DFT results

Within DFT-PBEsol, a (101) film of NiFe (about 8 Å thick) is found to have an E_vac − EF of 5.0 eV.